{"compound": "cubic Cu1 Ni2 O4", "space_group": "#227", "method": "r2SCAN, with independent particles", "film k at 248 nm": 1.04, "index of refraction of the film at 248 nm": 1.77}
{"compound": "rhombohedral N2 Zr3", "space_group": "#167", "method": "r2SCAN, with independent particles", "film k at 248 nm": 1.75, "index of refraction of the film at 248 nm": 2.51}
{"compound": "tetragonal Al2 Au1 Pd4 Y1", "space_group": "#139", "method": "r2SCAN, with independent particles", "film k at 248 nm": 1.92, "index of refraction of the film at 248 nm": 1.69}
{"compound": "Ti3V2O9", "space_group": "C2/c", "method": "r2SCAN+U with the gap of HSE06, with independent particles", "film k at 248 nm": 0.65, "index of refraction of the film at 248 nm": 3.14}
{"compound": "tetragonal In1 Pd2 Sn2", "space_group": "#127", "method": "r2SCAN, with independent particles", "film k at 248 nm": 2.54, "index of refraction of the film at 248 nm": 1.42}
{"compound": "tetragonal iron monoaluminide", "space_group": "#123", "method": "r2SCAN, with independent particles", "film k at 248 nm": 1.94, "index of refraction of the film at 248 nm": 2.31}
{"compound": "antiperovskite Ba3SnO", "method": "r2SCAN+rVV10, with independent particles", "film k at 248 nm": 1.95, "index of refraction of the film at 248 nm": 1.26}
{"compound": "orthorhombic ordered Mg0.25Zn0.75O", "space_group": "#31", "method": "r2SCAN with the gap of HSE06, with independent particles", "film k at 248 nm": 0.29, "index of refraction of the film at 248 nm": 1.91}
{"compound": "hexagonal Co1 Ga1 Ti1", "space_group": "#189", "method": "r2SCAN, with independent particles", "film k at 248 nm": 2.34, "index of refraction of the film at 248 nm": 1.78}
{"compound": "cubic Ir6 O18 Sr5", "space_group": "#204", "method": "r2SCAN, with independent particles", "film k at 248 nm": 0.90, "index of refraction of the film at 248 nm": 2.24}
{"compound": "rhombohedral Ge1 Sb3 Se6", "space_group": "#146", "method": "r2SCAN, with independent particles", "film k at 248 nm": 2.37, "index of refraction of the film at 248 nm": 1.40}
{"compound": "Mn2Al", "space_group": "I4/mmm", "method": "r2SCAN, with independent particles", "film k at 248 nm": 2.20, "index of refraction of the film at 248 nm": 1.73}
{"compound": "E-phase TiNiSi", "method": "r2SCAN, with independent particles", "film k at 248 nm": 2.20, "index of refraction of the film at 248 nm": 2.39}
{"compound": "cubic Hg12 Mg1", "space_group": "#204", "method": "r2SCAN, with independent particles", "film k at 248 nm": 1.94, "index of refraction of the film at 248 nm": 0.48}
{"compound": "monoclinic Cr3 Na1 O8", "space_group": "#12", "method": "r2SCAN+U with the gap of HSE06, with independent particles", "film k at 248 nm": 1.09, "index of refraction of the film at 248 nm": 2.56}
{"compound": "rhombohedral Mn1 O24 P6 Zr4", "space_group": "#148", "method": "r2SCAN with the gap of HSE06, with independent particles", "film k at 248 nm": 0.00, "index of refraction of the film at 248 nm": 1.81}
{"compound": "orthorhombic Li1 Sr3 Tl1", "space_group": "#59", "method": "r2SCAN, with independent particles", "film k at 248 nm": 1.27, "index of refraction of the film at 248 nm": 1.04}
{"compound": "NaCu4Sb2", "space_group": "R-3m", "method": "r2SCAN+rVV10, with independent particles", "film k at 248 nm": 2.03, "index of refraction of the film at 248 nm": 1.75}
{"compound": "hexagonal Al3 Mn1 Ta2", "space_group": "#194", "method": "r2SCAN, with independent particles", "film k at 248 nm": 2.02, "index of refraction of the film at 248 nm": 2.12}
{"compound": "orthorhombic Pt1 Sc3 Si3", "space_group": "#62", "method": "r2SCAN, with independent particles", "film k at 248 nm": 2.20, "index of refraction of the film at 248 nm": 2.32}
{"compound": "trigonal In7 Sn2", "space_group": "#162", "method": "r2SCAN, with independent particles", "film k at 248 nm": 2.55, "index of refraction of the film at 248 nm": 0.22}
{"compound": "triclinic nickel(II) metavanadate", "method": "r2SCAN with the gap of HSE06, with independent particles", "film k at 248 nm": 1.13, "index of refraction of the film at 248 nm": 2.74}
{"compound": "Fe5Ni2", "space_group": "I4/mmm", "method": "r2SCAN, with independent particles", "film k at 248 nm": 2.34, "index of refraction of the film at 248 nm": 1.30}
{"compound": "Ca2NiTeO6", "space_group": "P21/c", "method": "r2SCAN+U with the gap of HSE06, with independent particles", "film k at 248 nm": 0.16, "index of refraction of the film at 248 nm": 2.42}
{"compound": "tetragonal C1 Co1 Tm1", "space_group": "#131", "method": "r2SCAN+rVV10, with independent particles", "film k at 248 nm": 1.35, "index of refraction of the film at 248 nm": 1.73}
{"compound": "triclinic Cu1 Fe2 Nb3 O12", "space_group": "#2", "method": "r2SCAN+U with the gap of HSE06, with independent particles", "film k at 248 nm": 0.61, "index of refraction of the film at 248 nm": 2.30}
{"compound": "cubic Al1 O1 Sr3", "space_group": "#221", "method": "r2SCAN, with independent particles", "film k at 248 nm": 1.32, "index of refraction of the film at 248 nm": 1.29}
{"compound": "orthorhombic Cu1 Ni3 O6", "space_group": "#65", "method": "r2SCAN, with independent particles", "film k at 248 nm": 1.71, "index of refraction of the film at 248 nm": 1.58}
{"compound": "orthorhombic In5 Ir1", "space_group": "#51", "method": "r2SCAN, with independent particles", "film k at 248 nm": 2.59, "index of refraction of the film at 248 nm": 1.10}
{"compound": "tetragonal Co1 Fe4 Ga1", "space_group": "#123", "method": "r2SCAN, with independent particles", "film k at 248 nm": 1.96, "index of refraction of the film at 248 nm": 1.41}
{"compound": "cubic Ca6 Fe7 O24 V3", "space_group": "#220", "method": "r2SCAN+U with the gap of HSE06, with independent particles", "film k at 248 nm": 0.68, "index of refraction of the film at 248 nm": 2.62}
{"compound": "tetragonal Ca3 Sn1 Te4", "space_group": "#123", "method": "r2SCAN with the gap of HSE06, with independent particles", "film k at 248 nm": 1.85, "index of refraction of the film at 248 nm": 2.10}